First-principles data

Calculations on the bcc V(110) / hcp Ru(0001) junction (listed from the bottom up, strained by up to 2.5%, close-packed rows parallel) with r²SCAN (remark: an idealized interface) yield a bottom V net Bader charge per unit interface area of 6.1 e/nm² and a Q_Bader/A of the upper Ru of -6.1 e/nm².